Calculated properties

With DFT (PBE), we obtain for the (10-10) surface of wurtzite AlP (space group P63mc) (16.8 Å film) an E_vac − E_VBM of 5.7 eV.

Calculations on a thin film exposing the (101) face of Hf2Si (ca. 10 Å thick) with PW91+SOC yield a density of states within about 0.2 eV of the Fermi energy of 0.656 states/eV per atom.

Calculations on a 2D sheet of HfTe4V (space group P2/m, monoclinic) (2 monolayers) with DFT (r2SCAN) yield a density of states within about 0.2 eV of the Fermi energy of 0.349 states/eV per atom, a spin polarisation near the Fermi level of 44.23 % and a max. atomic spin moment ms of 1.763 μ_B.

Calculations on Mg2S3Se3SnZn3 (space group P31m, trigonal) with DFT (PBE) yield a volume of 25 Å³ per atom.